At the LDA level, a BaLa2Co(11-20) slab (P-3m1) (film 10.1 angstroms in thickness) shows a computed band gap Eg of 0.00 eV.
At the r²SCAN+D3(BJ) level, the (11-20) surface of KYO2 (P63/mmc) (8.6 Å film) shows an electron affinity of 0.81 eV.